First-principles data

Task: estimate the optB88-vdW result for the (100) surface of LaIrGe3 [I4mm] (6.6 Å film).
Answer: work function 4.12 eV

Q: What does PET-MAD-S 1.6 (machine-learned potential) give for HfW2TiO8 [#65] (remark: without LO-TO splitting)?
A: The maximum zone-center phonon frequency (no LO-TO splitting) is 785 1/cm.

Q: What does PBE+D3(BJ) give for the (100) orthorhombic ZnSiN2 surface [#33] (5.3 Å thick) (remark: doubtful: it includes the strain energy of another functional's geometry)?
A: The surface energy σ is 2.28 J/m^2.

Task: estimate the PBEsol result for a v_{Al}× center in Al3GaN4 [#221] (32-site supercell) (remark: doubtful: the moment doesn't fit the electron count, so bands are partly filled on this k-mesh).
Answer: net spin magnetic moment per cell 0.700 Bohr magnetons and largest atomic spin magnetic moment 0.041 Bohr magnetons